compound & method & remark & result \\
\hline
NdSe (100)/Ag$_2$ZnSnS$_4$ (001) & r2SCAN+rVV10 & this method failed a lab check: work of separation & work of separation 1.57 J/m² \\
BaSiO$_3$ (001)/SrCu$_2$O$_2$ (100) & r2SCAN+rVV10 & - & work of separation 0.92 J/m²; shortest distance across 1.86 Å; interface dipole -0.89 eV \\